compound, case, functional, remark, ground-state charge state in the p-type limit (EF at the Si VBM) [e], charge state of lowest formation energy at the Si conduction band minimum [e]
ordinary bond between two Si atoms with extra F close to where SiO₂ meets the (001) face of silicon (interface model 3), "depth in Si = 1.6 Å, relative to interface 1", HISS, one site in one model; shallow levels aren't counted; the passivant doesn't stay bonded at the defect; the defect moves or rebonds away from this site, 1, -1
H interstitial near the interfaces of HfO₂ on SiO₂ on Si(110), "2.3 Å into the amorphous HfO2 from interface 3, the second interface of SiO2 with HfO2, bonded to 1 O at charge +1, bonded to 3 Hf at charge -1", TASK, one site in one model; shallow levels aren't counted; its depth differs with its charge, 1, -1